{"compound": "O8TiV4", "space_group": "C2/m, No. 12", "system": "cell parameters taken from Al4TiO8", "method": "r2SCAN meta-GGA", "avg. NN distance rNN [angstrom]": 1.897, "mean first-shell distance ⟨R⟩ for the V site [angstrom]": 1.964}
{"compound": "ordered In0.25Ga0.25Al0.5P", "space_group": "Cm, No. 8", "system": "-4.5% (001) biaxial strain, out-of-plane dimension fixed", "method": "r2SCAN meta-GGA", "avg. NN distance rNN [angstrom]": 2.311, "shortest In–neighbor distance in the first coordination shell [angstrom]": 2.443, "longest In bond length in the first coordination shell [angstrom]": 2.465}
{"compound": "In2NiPd", "space_group": "P4/mmm, No. 123", "system": "+6.75% shear deformation between [001] and [100]", "method": "r2SCAN meta-GGA", "avg. NN distance rNN [angstrom]": 2.683, "shortest Ni–neighbor distance in the first coordination shell [angstrom]": 2.683, "longest Ni bond length in the first coordination shell [angstrom]": 2.859}
{"compound": "Ba3SrZn2P2Sb2", "space_group": "Pm", "system": "on the lattice of Ba3SrZn2As2Sb2", "method": "r2SCAN meta-GGA", "avg. NN distance rNN [angstrom]": 2.698, "mean first-shell distance ⟨R⟩ for the P site [angstrom]": 2.279}
{"compound": "BaBr2Cl2In2", "space_group": "C2/m, No. 12", "system": "cell parameters taken from In2PbCl2Br2", "method": "rVV10", "avg. NN distance rNN [angstrom]": 3.034, "avg. NN distance at the Ba site (6 neighbors) [angstrom]": 3.051}
{"compound": "CsI2", "space_group": "C2/m, No. 12", "system": "+2% (100) biaxial strain, out-of-plane dimension fixed", "method": "r2SCAN meta-GGA", "avg. NN distance rNN [angstrom]": 3.348, "shortest Cs–neighbor distance in the first coordination shell [angstrom]": 3.839, "longest Cs bond length in the first coordination shell [angstrom]": 4.397}
{"compound": "ordered Cd0.8Hg0.2S0.8Te0.2", "space_group": "Imm2, No. 44", "system": "+2% (001) biaxial strain, out-of-plane dimension fixed", "method": "HSE06 hybrid DFT", "avg. NN distance rNN [angstrom]": 2.624, "shortest S–neighbor distance in the first coordination shell [angstrom]": 2.595, "longest S bond length in the first coordination shell [angstrom]": 2.613}
{"compound": "ordered GaP0.2Sb0.8", "space_group": "Imm2, No. 44", "system": "cell parameters taken from In5PSb4", "method": "r2SCAN meta-GGA", "avg. NN distance rNN [angstrom]": 2.710, "avg. NN distance at the Ga site (4 neighbors) [angstrom]": 2.784}
{"compound": "Cr4Pd", "space_group": "Fmmm, No. 69", "system": "cell parameters taken from V4Pd", "method": "DFT (PBEsol)", "avg. NN distance rNN [angstrom]": 2.468, "avg. NN distance at the Cr site (14 neighbors) [angstrom]": 2.739}
{"compound": "AsBeLi", "space_group": "P4/nmm, No. 129", "system": "+3% (100) biaxial strain, out-of-plane dimension fixed", "method": "DFT (PBEsol)", "avg. NN distance rNN [angstrom]": 2.462, "shortest As–neighbor distance in the first coordination shell [angstrom]": 2.320, "longest As bond length in the first coordination shell [angstrom]": 2.367}
{"compound": "LiSi2P3", "space_group": "Imm2", "system": "+2.25% shear strain between [001] and [100]", "method": "HSE06 hybrid DFT", "avg. NN distance rNN [angstrom]": 2.246, "shortest P–neighbor distance in the first coordination shell [angstrom]": 2.190, "longest P bond length in the first coordination shell [angstrom]": 2.459}
{"compound": "AgAl2PdTa2", "space_group": "C2/m, No. 12", "system": "cell parameters taken from Ta2CuPdAl2", "method": "r2SCAN meta-GGA", "avg. NN distance rNN [angstrom]": 2.628, "avg. NN distance at the Ag site (6 neighbors) [angstrom]": 2.498}
{"compound": "damiaoite (In2Pt)", "system": "+4.5% shear deformation between [110] and [001]", "method": "r2SCAN meta-GGA", "avg. NN distance rNN [angstrom]": 2.749, "shortest Pt–neighbor distance in the first coordination shell [angstrom]": 2.749, "longest Pt bond length in the first coordination shell [angstrom]": 2.803}
{"compound": "Ag2CoInPd", "space_group": "P3m1, No. 156", "system": "+2.4% (0001) biaxial strain, out-of-plane dimension fixed", "method": "r2SCAN meta-GGA", "avg. NN distance rNN [angstrom]": 2.722, "shortest In–neighbor distance in the first coordination shell [angstrom]": 2.832, "longest In bond length in the first coordination shell [angstrom]": 3.205}
{"compound": "LiS2Y", "space_group": "I41/amd, No. 141", "system": "+1.6% (001) biaxial strain, out-of-plane dimension fixed", "method": "r2SCAN meta-GGA", "avg. NN distance rNN [angstrom]": 2.732, "shortest Li–neighbor distance in the first coordination shell [angstrom]": 2.759, "longest Li bond length in the first coordination shell [angstrom]": 2.870}
{"compound": "InTe", "space_group": "R-3m, No. 166", "system": "-2.4% (0001) biaxial strain, out-of-plane dimension fixed", "method": "r2SCAN+D3(BJ)", "avg. NN distance rNN [angstrom]": 2.793, "shortest Te–neighbor distance in the first coordination shell [angstrom]": 2.823, "longest Te bond length in the first coordination shell [angstrom]": 2.823}
{"compound": "Mo2NiRu3", "space_group": "P-6m2, No. 187", "system": "+4.5% shear deformation between [11-20] and [1-100]", "method": "DFT (PBEsol)", "avg. NN distance rNN [angstrom]": 2.603, "shortest Ru–neighbor distance in the first coordination shell [angstrom]": 2.555, "longest Ru bond length in the first coordination shell [angstrom]": 2.774}
{"compound": "ordered Hg0.75Cd0.25S0.5Se0.5", "space_group": "Cmm2, No. 35", "system": "cell parameters taken from Hg3ZnS2Se2", "method": "r2SCAN meta-GGA", "avg. NN distance rNN [angstrom]": 2.532, "avg. NN distance at the Cd site (4 neighbors) [angstrom]": 2.548}
{"compound": "PbGe3", "space_group": "R3m", "system": "on the lattice of SnGe3", "method": "r2SCAN meta-GGA", "avg. NN distance rNN [angstrom]": 2.510, "avg. NN distance at the Pb site (4 neighbors) [angstrom]": 2.634}
{"compound": "AuCuMgSc", "space_group": "F-43m, No. 216", "system": "cell parameters taken from MgScIrCu", "method": "r2SCAN meta-GGA", "avg. NN distance rNN [angstrom]": 2.740, "avg. NN distance at the Au site (8 neighbors) [angstrom]": 2.740}
{"compound": "hexagonal-diamond Ge", "space_group": "P63/mmc", "system": "+3% uniaxial strain along [1-100], other dimensions held", "method": "r2SCAN meta-GGA", "avg. NN distance rNN [angstrom]": 2.472, "shortest Ge–neighbor distance in the first coordination shell [angstrom]": 2.472, "longest Ge bond length in the first coordination shell [angstrom]": 2.493}
{"compound": "ordered YIn0.5Al0.5", "space_group": "Amm2, No. 38", "system": "cell parameters taken from Y2InSn", "method": "r2SCAN meta-GGA", "avg. NN distance rNN [angstrom]": 2.997, "avg. NN distance at the Al site (9 neighbors) [angstrom]": 3.148}
{"compound": "BaS2", "space_group": "Immm, No. 71", "system": "+3.6% (010) biaxial strain, out-of-plane dimension fixed", "method": "HSE06 hybrid DFT", "avg. NN distance rNN [angstrom]": 2.498, "shortest S–neighbor distance in the first coordination shell [angstrom]": 2.096, "longest S bond length in the first coordination shell [angstrom]": 2.096}
{"compound": "N3Nb2Ta", "space_group": "P31m, No. 157", "system": "cell parameters taken from TaW2N3", "method": "r2SCAN meta-GGA", "avg. NN distance rNN [angstrom]": 1.950, "avg. NN distance at the Nb site (4 neighbors) [angstrom]": 2.051}
{"compound": "Ru2CuAl", "space_group": "P4mm", "system": "on the lattice of Ag2CuAl", "method": "r2SCAN meta-GGA", "avg. NN distance rNN [angstrom]": 2.665, "avg. NN distance at the Ru site (13 neighbors) [angstrom]": 2.847}
{"compound": "vulcanite CuTe", "space_group": "Pmmn, No. 59", "system": "+4.5% (001) biaxial strain, out-of-plane dimension fixed", "method": "r2SCAN+D3(BJ)", "avg. NN distance rNN [angstrom]": 2.619, "shortest Te–neighbor distance in the first coordination shell [angstrom]": 2.619, "longest Te bond length in the first coordination shell [angstrom]": 2.659}
{"compound": "GaOSc3", "space_group": "Pm-3m, No. 221", "system": "cell parameters taken from Sc3AlO", "method": "r2SCAN meta-GGA", "avg. NN distance rNN [angstrom]": 2.372, "avg. NN distance at the Ga site (12 neighbors) [angstrom]": 3.098}
{"compound": "Ga3Ir2Ti3", "space_group": "P-62m, No. 189", "system": "cell parameters taken from Ti3Co2Ga3", "method": "r2SCAN meta-GGA", "avg. NN distance rNN [angstrom]": 2.558, "avg. NN distance at the Ir site (9 neighbors) [angstrom]": 2.554}
{"compound": "AsGeV", "space_group": "I4mm, No. 107", "system": "cell parameters taken from NbGeAs", "method": "r2SCAN meta-GGA", "avg. NN distance rNN [angstrom]": 2.649, "avg. NN distance at the V site (10 neighbors) [angstrom]": 2.783}
{"compound": "Co4NbSc", "space_group": "F-43m, No. 216", "system": "+2% (110) biaxial strain, out-of-plane dimension fixed", "method": "r2SCAN meta-GGA", "avg. NN distance rNN [angstrom]": 2.518, "shortest Nb–neighbor distance in the first coordination shell [angstrom]": 2.796, "longest Nb bond length in the first coordination shell [angstrom]": 2.957}
{"compound": "ordered Ge0.3Si0.7", "space_group": "Imm2, No. 44", "system": "uniaxial ε_[010] = +1%, ε⊥ = 0", "method": "HSE06 hybrid DFT", "avg. NN distance rNN [angstrom]": 2.382, "shortest Ge–neighbor distance in the first coordination shell [angstrom]": 2.399, "longest Ge bond length in the first coordination shell [angstrom]": 2.438}
{"compound": "Li2Na2O4Sn", "space_group": "C2/m, No. 12", "system": "uniaxial ε_[100] = +3%, ε⊥ = 0", "method": "r2SCAN meta-GGA", "avg. NN distance rNN [angstrom]": 2.049, "shortest Sn–neighbor distance in the first coordination shell [angstrom]": 2.047, "longest Sn bond length in the first coordination shell [angstrom]": 2.147}